LDA gives GeSi3 (I-42d) (-1.5% uniaxial strain along [100]) a strain energy of 1.672 meV/atom and a σ (uniaxial, tension positive) of -1.732 GPa.

LDA predicts that Ba4AlGaTe8 (Pm) has a mean density of states in a window of roughly ±0.4 eV centred on EF of 0.104 states/eV per atom.

r2SCAN predicts that Cu₃Sn intermetallic (I4/mmm) has a mean density of states in a window of roughly ±0.2 eV centred on EF of 0.223 states/eV per atom.

r2SCAN predicts that Mg₂Y₂CuAu₃ intermetallic (I4mm) has a lowest q = 0 optical phonon frequency ν_opt (minus sign if imaginary) of 39.36 cm-1.

PBEsol gives Al₇PSb₆ (I-4m2) a formation energy per atom of -0.16 eV/atom.

HSE06 predicts that In₂BiSbS₆ (Pmn2₁) ((100) biaxial strain, ε = -0.75%) has a first-shell S bond distance (max.) of 3.137 Å and an εzz (z normal to the (100) plane) of 0.236 %.

GW (G0W0@PBE) predicts that rock-salt sodium fluoride has a calculated band gap Eg of 10.57 eV. Experimentally, it has a band gap of 11.6 eV (NaCl structure).

HSE06 gives In6GaP7 (R3m) a calculated band gap Eg of 1.27 eV.

PBEsol predicts that TaW₂CN₂ (Amm2) has a longitudinal sound speed in the polycrystalline material of 6.670 km/s, a vt (polycrystal) of 3.868 km/s and a Debye temperature (elastic) of 586.5 K.

PBEsol gives GaAl₂P₂Sb (I-4m2) ((001) biaxial strain, ε = +3%) a strain energy of 13.14 meV/atom and an average in-plane stress (tensile positive) of 2.978 GPa.

HSE06 predicts that Hf₂Mo intermetallic (I4/mmm) (using the Ti₂Mo cell parameters) has a lowest q = 0 optical phonon frequency ν_opt (minus sign if imaginary) of 87.42 cm-1.

PBEsol predicts that La3Y3Zn3AlTl2 (Imm2) has a formation energy per atom of -0.36 eV/atom.

PBEsol gives sodium lithium bismuth bromide (NaLi₂BiBr₆) (R-3) ((0001) biaxial strain, ε = +0.75%) a static k value of 10.6.

r²SCAN+rVV10 gives titanium iron telluride (TiFeTe) (F-43m) a calculated minimum direct band gap of 1.756 eV.

HSE06+D3(BJ) gives alpha-NSe (at p = 2 GPa) (remark: without LO-TO splitting) a highest optical phonon frequency at Γ of 853 cm-1.

rVV10 predicts that ZrSSe (R-3m) (using the PtSSe cell parameters) has a mean density of states in a window of roughly ±0.2 eV centred on EF of 0.119 states/eV per atom.

r²SCAN+D3(BJ) gives zirconium ditelluride (R-3m) (at p = 1.5 GPa) a lowest q = 0 optical phonon frequency ν_opt (minus sign if imaginary) of 103.7 cm-1.

MACE-MPA-0 (machine-learned potential) gives TiAu₂ intermetallic (I4/mmm) ((100) biaxial strain, ε = -1.2%) (remark: without LO-TO splitting) a highest optical phonon frequency at Γ of 205 cm-1.

HSE06 predicts that lanthanum gallium copper oxide (La₂GaCu₃O₆) (C2/m) has a formation energy per atom of -2.04 eV/atom.

optPBE-vdW gives calcium nitride (CaN₆) (Fddd) a formation energy per atom of -0.26 eV/atom. In the lab, it shows a formation enthalpy of 14 kJ/mol (orthorhombic).

PBEsol gives CsBa2O6I (R3) a ⟨ε∞⟩ of 3.376, a long-wavelength index of refraction (isotropic average) of 1.837 and a Δn (ne − no) of -0.049.

PBEsol gives IrPd₃ intermetallic (Pm-3m) a lowest q = 0 optical phonon frequency ν_opt (minus sign if imaginary) of 143.3 cm-1, an electron-phonon mass enhancement parameter λ of 0.317 and an electron mean free path at room temperature of 8.024 nm.

PBEsol gives Al3P2As (I-4m2) (+1% biaxial strain in the (110) plane) a mean atomic volume of 21.5 Å³ per atom.

HSE12 predicts that RuCoAl intermetallic (Cmcm) has a mean atomic volume of 13.2 Å³ per atom.